rev-vdW-DF2 gives the step in which adsorbed RhCl(CO)2 and adsorbed AlCl2 react to give adsorbed Rh(CO)2 and adsorbed AlCl3 on Al/Rh-terminated RhAl(110) (remark: close to its periodic image, so may depend on the cell's size; the saddle is only one stage's, and another may be higher; DFT didn't follow the whole path) a breaking Rh-Cl bond distance at the TS of 4.37 Å, a TS Cl···Al distance (bond formation) of 2.26 Å, a magnitude of the imaginary frequency at the transition state in the rigid-slab approximation of 24 cm-1, a Q_ads^TS (Bader, net) of -0.80 e and a ZPE correction to the forward barrier of 0.00 eV.